Task: estimate the r2SCAN meta-GGA result for Sr<sub>2</sub>SeH<sub>2</sub> (space group C2/m, no. 12).
Answer: electron effective mass m* 0.45 m_0

Task: estimate the TASK result for PbGe2Si5 (space group Fmm2).
Answer: electron effective mass m* 0.23 m_0

Task: estimate the DFT (PBEsol) result for the lithium barium calcium phosphide Li<sub>2</sub>BaCaP<sub>2</sub> (space group P-3m1, no. 164).
Answer: electron effective mass m* 0.45 m_0

Q: What does r2SCAN meta-GGA give for the sodium thallium niobium oxide Na<sub>2</sub>TlNbO<sub>4</sub> (space group I-42m, no. 121)?
A: The electron effective mass m* is 0.65 m_0.

Q: What does HSE06 hybrid DFT give for the calcium gallium tin oxide CaGa<sub>2</sub>SnO<sub>6</sub> (space group R-3, no. 148)?
A: The electron effective mass m* is 0.36 m_0.

Q: What does TM give for Ba2Hf3O8 (space group C2/m)?
A: The electron effective mass m* is 0.58 m_0.

Q: What does DFT (PBEsol) give for KLi7O4 (space group P-43m)?
A: The electron effective mass m* is 0.60 m_0.

Task: estimate the r2SCAN meta-GGA result for the yttrium silver telluride YAgTe<sub>2</sub> (space group P-3m1, no. 164).
Answer: electron effective mass m* 0.55 m_0

Task: estimate the HSE06 hybrid DFT result for Ti3Pt2NiGe3 (space group P3m1).
Answer: electron effective mass m* 1.45 m_0

Task: estimate the rVV10 result for a two-dimensional structure of VTe<sub>2</sub>H (space group R3m, no. 160) (3L).
Answer: electron effective mass m* 0.69 m_0

Task: estimate the DFT (PBEsol) result for BaPbMgN<sub>6</sub>Ge<sub>6</sub>O<sub>6</sub> (space group R3, no. 146).
Answer: electron effective mass m* 1.11 m_0

Q: What does BEEF-vdW give for Re<sub>2</sub>SeTe<sub>3</sub> (space group P-1, no. 2)?
A: The electron effective mass m* is 1.22 m_0.

Task: estimate the BEEF-vdW result for K<sub>2</sub>Sr<sub>2</sub>STe<sub>2</sub> (space group Immm, no. 71).
Answer: electron effective mass m* 0.27 m_0

Q: What does r2SCAN meta-GGA give for Al<sub>2</sub>Se<sub>2</sub>Te (space group I4<sub>1</sub>md, no. 109)?
A: The electron effective mass m* is 0.43 m_0.

Task: estimate the r2SCAN meta-GGA result for MgCu2SiS2Te2 (space group Fmm2).
Answer: electron effective mass m* 0.28 m_0

Q: What does MS0 give for the cesium vanadium chloride CsVCl<sub>6</sub> (space group C2/m, no. 12) (remark: doubtful)?
A: The electron effective mass m* is 3.11 m_0.

Task: estimate the DFT (PBEsol) result for Sr<sub>2</sub>Ag<sub>4</sub>TeS<sub>3</sub> (space group Amm2, no. 38) (remark: doubtful: it relaxed to a cell whose proportions differ from the given one's by over 8%).
Answer: electron effective mass m* 0.13 m_0

Q: What does DFT-LDA give for a two-dimensional structure of In<sub>2</sub>SSe<sub>2</sub> (space group C2/m, no. 12) (layer count 1)?
A: The electron effective mass m* is 0.20 m_0.

Task: estimate the r2SCAN meta-GGA result for Sr<sub>2</sub>Ca<sub>2</sub>SbBiO (space group I4mm, no. 107).
Answer: electron effective mass m* 0.21 m_0

Task: estimate the mTASK result for PdTl2Br4Cl2 (space group I4/mmm).
Answer: electron effective mass m* 0.78 m_0

Task: estimate the DFT (PBEsol) result for Al4 As6 Ga1 In1 (space group #8).
Answer: electron effective mass m* 0.08 m_0

Q: What does DFT (PBEsol) give for the rubidium potassium chloride Rb<sub>3</sub>KCl<sub>8</sub> (space group P1, no. 1) (remark: doubtful)?
A: The electron effective mass m* is 1.29 m_0.

Q: What does r2SCAN meta-GGA give for Mg<sub>4</sub>Hf<sub>2</sub>Ti<sub>2</sub>P<sub>3</sub>N<sub>5</sub> (space group P1, no. 1)?
A: The electron effective mass m* is 0.40 m_0.

Task: estimate the HSE06 hybrid DFT result for the gallium aluminum antimonide Ga<sub>4</sub>AlSb<sub>5</sub> (space group I-4, no. 82).
Answer: electron effective mass m* 0.05 m_0

Q: What does r2SCAN meta-GGA give for MgSnBr6 (space group R-3)?
A: The electron effective mass m* is 0.49 m_0.

Q: What does mBEEF give for the calcium molybdenum oxide CaMo<sub>2</sub>O<sub>6</sub> (space group C2/m, no. 12) (remark: doubtful)?
A: The electron effective mass m* is 1.29 m_0.

Task: estimate the r2SCAN+D3(BJ) result for a sheet of HfZrS2Se2 (space group Pm) (1 layer) (remark: doubtful).
Answer: electron effective mass m* 0.47 m_0

Task: estimate the DFT (PBEsol) result for the rubidium sodium rhenium oxide RbNa<sub>2</sub>ReO<sub>4</sub> (space group I-4, no. 82) (remark: doubtful).
Answer: electron effective mass m* 3.06 m_0

Task: estimate the r2SCAN meta-GGA result for Mg<sub>4</sub>AsSe<sub>2</sub>I (space group I-4, no. 82).
Answer: electron effective mass m* 0.20 m_0

Task: estimate the TASK result for the titanium tin sulfide TiSn<sub>3</sub>S<sub>8</sub> (space group P2/m, no. 10).
Answer: electron effective mass m* 0.71 m_0

Q: What does DFT (PBEsol) give for the potassium barium antimonide KBaSb (space group P6<sub>3</sub>/mmc, no. 194) (remark: doubtful: the gap is so narrow that the bands may be inverted)?
A: The electron effective mass m* is 0.27 m_0.

Task: estimate the HISS result for a sheet of Bi2Te3 (space group R3m) (3 layers).
Answer: electron effective mass m* 0.10 m_0